DFT results

crystal  case  functional  remark  mean adsorption energy per adsorbed N atom with respect to gaseous NH3 minus 3/2 H2, negative = exothermic [eV]
atomic N overlayer on NbSi2(10-12) with Si termination  9.8 N atoms/nm²  r2SCAN+rVV10 on rescaled rev-vdW-DF2 geometries  the same calculation in rev-vdW-DF2 missed its lab check on pure metals; the layer reconstructs the surface, and other reconstructions may be lower  0.06
layer of atomic N on the Si-terminated hexagonal MoSi2(10-11) surface  9.8 N atoms/nm²  r2SCAN+rVV10 on rescaled rev-vdW-DF2 geometries  the same calculation in rev-vdW-DF2 missed its lab check on pure metals; the layer reconstructs the surface, and other reconstructions may be lower  0.08